The (110) surface of LiSi2N3 [Cmc21] (13.7 Å film) was studied in PBE+D3(BJ), where its conduction band minimum below the vacuum level equals 1.9 eV.